{"formula": "ThFe3Co2", "sg": "P6/mmm", "xc": "r2SCAN", "density ρ [g cm⁻³]": 9.52, "formation energy with respect to competing phases [meV/atom]": 120, "cohesive energy of the solid [eV atom⁻¹]": 4.94, "DOS at EF [per eV per atom]": 0.69}
{"formula": "DyMgB5O10", "sg": "No. 14", "xc": "HSE06", "remark": "4f levels left out", "calculated smallest direct gap [eV]": 8.12}
{"formula": "Sc3Ru5Si", "sg": "No. 166", "xc": "r2SCAN", "remark": "the magnetic order is undecided", "maximum atomic magnetic moment μ_max [μ_B]": 0.71, "Js [T]": 0.14, "absolute value of the spin polarization at EF [%]": 2, "energy gain of the FM state over the most stable alternative spin configuration [meV per magnetic atom]": -1}
{"formula": "GeO2", "sg": "No. 10", "xc": "r2SCAN", "bulk modulus K [GPa]": 204, "lab value": "GeO2 (rutile, P42/mnm): bulk modulus = 258 GPa (K' assumed 7)"}
{"formula": "Bi8In3RuTa4O27F", "sg": "No. 1", "xc": "HSE06", "total magnetic moment per atom [μB/atom]": 0.0}
{"formula": "AgZn2InS4", "sg": "No. 31", "xc": "HSE06", "V/N [Å³/atom]": 22}
{"formula": "Pd2AuCd", "sg": "No. 123", "xc": "r2SCAN", "modulus of rigidity [GPa]": 41, "E-modulus [GPa]": 112}
{"formula": "Li8Co7IrC32O32", "sg": "No. 215", "xc": "HSE06", "bandgap calculated with spin–orbit coupling (SOC) [eV]": 4.81}
{"formula": "Pd3Pb3Bi4(3-1-21) slab", "sg": "No. 148", "xc": "r2SCAN+rVV10", "remark": "perhaps lowered by a distortion", "surface energy σ [J/m2]": 0.6}
{"formula": "CaMg7O8", "sg": "Fm-3m", "case": "(210) surface", "xc": "r2SCAN", "surface energy σ [J/m2]": 1.6}
{"formula": "Sc5Ta3N10", "sg": "No. 12", "xc": "r2SCAN", "total magnetic moment per atom [μB/atom]": 0.0}
{"formula": "cubic spinel ZnIn2S4", "xc": "r2SCAN+rVV10", "modulus of rigidity [GPa]": 33, "E-modulus [GPa]": 87}
{"formula": "CaCuGa", "sg": "No. 62", "xc": "r2SCAN", "V/N [Å³/atom]": 19}
{"formula": "BiHf5Si5BO24", "sg": "Imm2", "case": "(100) surface", "xc": "r2SCAN+rVV10", "VBM depth below vacuum [eV]": 7.5}
{"formula": "Fe7Ni2", "sg": "No. 164", "xc": "r2SCAN", "formation energy [eV atom⁻¹]": 0.0}
{"formula": "Zn20Al19As18P3S20", "sg": "No. 8", "xc": "r2SCANh", "V/N [Å³/atom]": 21}
{"formula": "Sr7GdAg8SiO4(AsO4)7", "sg": "No. 8", "xc": "r2SCAN", "formation energy [eV atom⁻¹]": -1.9}
{"formula": "Pd6Ga2B", "sg": "No. 225", "xc": "PBEsol", "modulus of rigidity [GPa]": 37, "E-modulus [GPa]": 104}
{"formula": "ScTi2Mo2Tc2", "sg": "No. 166", "xc": "r2SCAN", "total magnetic moment per atom [μB/atom]": 0.0}
{"formula": "Pb3HfO8", "sg": "No. 3", "xc": "HSE06", "calculated smallest direct gap [eV]": 1.87}
{"formula": "Ge3As4", "sg": "No. 215", "xc": "derived from HSE06, and from the study of doping limits (r2SCAN, against HSE06's band edges)", "width of the Fermi-level window between the doping limits [eV]": 1.43}
{"formula": "Si2(CN2)N2", "sg": "No. 41", "xc": "r2SCAN+rVV10", "total magnetic moment per atom [μB/atom]": 0.0}
{"formula": "(H3O)Cd(HCl)BrClF(0 0 1) slab", "sg": "No. 12", "xc": "HSE06, as a correction to r2SCAN+rVV10", "ionization potential from the HSE06 hybrid functional [eV]": 9.15, "hybrid-functional (HSE06) electron affinity at the most stable facet [eV]": 5.09}
{"formula": "TaCo4Ga3", "sg": "No. 59", "xc": "r2SCAN", "density ρ [g cm⁻³]": 10.55, "formation energy with respect to competing phases [meV/atom]": 29, "cohesive energy of the solid [eV atom⁻¹]": 4.67, "DOS at EF [per eV per atom]": 0.32}
{"formula": "La2MgSiN4", "sg": "P3121", "xc": "r2SCAN+rVV10", "density ρ [g cm⁻³]": 5.46, "cohesive energy of the solid [eV atom⁻¹]": 5.82}
{"formula": "TiZn16Sn15As8P24", "sg": "P1", "xc": "r2SCANh", "calculated Eg [eV]": 1.5}
{"formula": "BiAs3O6", "sg": "P4332", "xc": "r2SCAN", "density ρ [g cm⁻³]": 5.13, "formation energy with respect to competing phases [meV/atom]": 22, "cohesive energy of the solid [eV atom⁻¹]": 4.08}
{"formula": "LiTi16Ta5C14O9(0001) slab", "sg": "No. 157", "xc": "r2SCAN", "surface energy σ [J/m2]": 0.3}
{"formula": "Ga5Se7", "sg": "R-3", "xc": "r2SCAN+rVV10", "total magnetic moment per atom [μB/atom]": 0.0}
{"formula": "Gd3O(CO3)3(OH)", "sg": "No. 159", "xc": "HSE06", "remark": "the magnetic order is undecided", "maximum atomic magnetic moment μ_max [μ_B]": 6.82, "Js [T]": 0.00, "energy gain of the FM state over the most stable alternative spin configuration [meV per magnetic atom]": 0.0}
{"formula": "Zn2ZrON2", "sg": "No. 186", "xc": "HSE06", "calculated smallest direct gap [eV]": 2.75, "bandgap calculated with spin–orbit coupling (SOC) [eV]": 2.73, "density ρ [g cm⁻³]": 6.04, "formation energy with respect to competing phases [meV/atom]": 58}
{"formula": "Sr2Mg3Se5", "sg": "No. 166", "xc": "r2SCAN+rVV10", "formation energy [eV atom⁻¹]": -1.8}